[ωB97M-V//ωB97X-D3(BJ)] gas-phase dissociation GaH2(OMe)⁺ → GaH(OMe)⁺ + H (remark: not checked against measurements): fragmentation energy at 0 K = 1.07 eV
[DFT (PBEsol)] tin cluster containing 2 atoms on alpha-cristobalite SiO2(101), single silanol density 4.9 per nm², putative global minimum, unreacted with the surface (remark: the same calculation in r2SCAN+rVV10 missed its lab check): binding energy per atom relative to isolated adatoms (positive = bound) = 0.90 eV, ΔE for detaching one adatom to infinite separation on the surface = 1.80 eV